{"compound": "gaseous Ir(Me-amd)(CO)⁺", "system": "doublet, cation of: carbonyl(N,N'-dimethylacetamidinato)iridium", "method": "ωB97X-D3(BJ)", "shortest distance from the central iridium atom to a ligand nitrogen atom [Å]": 1.870, "maximum centre-to-ligand Ir–N distance [Å]": 2.083, "iridium–carbon distance (centre to ligand) [Å]": 1.897, "smallest C–Ir–N bond angle [deg]": 102, "∠(C–Ir–N)_max [deg]": 167, "N–Ir–N angle [deg]": 65}
{"compound": "gaseous Ir(NMe2)3⁻", "system": "doublet, anion of: tris(dimethylamido)iridium", "method": "ωB97X-D3(BJ)", "shortest distance from the central iridium atom to a ligand nitrogen atom [Å]": 1.946, "maximum centre-to-ligand Ir–N distance [Å]": 1.961, "smallest ∠(N–Ir–N) [deg]": 95, "maximum N–Ir–N valence angle [deg]": 133}
{"compound": "gaseous Ir(acnac)3", "system": "acnac: 4-methylamino-3-penten-2-onato", "method": "PBE0-D3(BJ)", "smallest Ir-N interatomic distance, central atom to ligand [Å]": 2.025, "longest Ir–N distance from central atom to ligand [Å]": 2.047, "smallest Ir-O interatomic distance, central atom to ligand [Å]": 2.010, "longest Ir–O distance from central atom to ligand [Å]": 2.019, "q(Ir) of the central atom, IAO [e]": 1.16, "atoms-in-molecules (AIM) charge of the central Ir atom [e]": 1.51}
{"compound": "gaseous Ir(Me-amd)(cod)", "system": "Me-amd: N,N'-dimethylacetamidinato, cod: 1,5-cyclooctadiene", "method": "PBE0-D3(BJ)", "smallest Ir-N interatomic distance, central atom to ligand [Å]": 2.069, "longest Ir–N distance from central atom to ligand [Å]": 2.073, "smallest Ir-C interatomic distance, central atom to ligand [Å]": 2.086, "longest Ir–C distance from central atom to ligand [Å]": 2.105, "q(Ir) of the central atom, IAO [e]": 0.67, "atoms-in-molecules (AIM) charge of the central Ir atom [e]": 0.71}
{"compound": "gaseous Ir(Me-amd)(CO)2⁺", "system": "doublet, cation of: dicarbonyl(N,N'-dimethylacetamidinato)iridium", "method": "ωB97X-D3(BJ)", "shortest distance from the central iridium atom to a ligand nitrogen atom [Å]": 2.025, "maximum centre-to-ligand Ir–N distance [Å]": 2.031, "iridium–carbon distance (centre to ligand) [Å]": 1.911, "C–Ir–C angle [deg]": 89, "smallest C–Ir–N bond angle [deg]": 104, "∠(C–Ir–N)_max [deg]": 167}
{"compound": "gaseous Ir(iPr-amd)(C2H4)2", "system": "iPr-amd: N,N'-diisopropylacetamidinato", "method": "PBE0-D3(BJ)", "smallest Ir-N interatomic distance, central atom to ligand [Å]": 2.077, "longest Ir–N distance from central atom to ligand [Å]": 2.090, "smallest Ir-C interatomic distance, central atom to ligand [Å]": 2.090, "longest Ir–C distance from central atom to ligand [Å]": 2.109, "q(Ir) of the central atom, IAO [e]": 0.71, "atoms-in-molecules (AIM) charge of the central Ir atom [e]": 0.74}